First-principles data

Compound & Symmetry & Theory & Result \\
\hline
MgBeP4O12 & C2221 & DFT (r2SCAN) & formation energy -2.5 eV atom⁻¹ \\
defect chalcopyrite HgIn2Te4 & I-4 & r2SCAN+rVV10 & magnetic moment 0.0 μB per atom \\
monoclinic Al2Ni4O25Ti9 & P2_1/m & DFT (r2SCAN) & formation energy -2.9 eV atom⁻¹ \\
rhombohedral La3Se6Y & R-3 & hybrid DFT (HSE06) & theoretical band-gap energy 3.2 eV \\
tetragonal ordered Mg0.4Cd0.2Zn0.4S & I-4m2 & DFT (r2SCAN) & formation energy -1.2 eV atom⁻¹ \\
Y12MgCo35B24 & Cmmm & DFT (r2SCAN) & formation energy -0.4 eV atom⁻¹ \\
Ti2BN & Cm & DFT (r2SCAN) & magnetic moment 0.0 μB per atom \\
monoclinic GaH2Na3O9P2 & C2/m & hybrid DFT (HSE06) & theoretical band-gap energy 6.1 eV \\